CoPtCu10 [No. 12] (pressure: 1.5 GPa) was studied in DFT-PBEsol, where its lowest optical phonon at the zone centre (negative if imaginary) equals 98.84 cm⁻¹. Cu2InGaTe2Se2 [No. 1] was studied in PET-OMAD-S (machine-learned potential), where its lowest optical phonon at the zone centre (negative if imaginary) equals 52.00 cm⁻¹.